Computed values

HSE06 on r2SCAN geometries predicts that an O atom (bonded to 2 In, 1 Ga and 1 Zn; 2.74 Å from the defect) at interstitial H (charge +1; as a hydroxyl; nearest metals Ga at 2.5 Å, In at 2.7 Å, In at 2.8 Å, Ga at 3.1 Å and In at 3.1 Å) in a-InGaZnO$_4$ (remark: such values missed their lab check; a learned potential made the glass) has a C_Q(¹⁷O) of 2.16 MHz.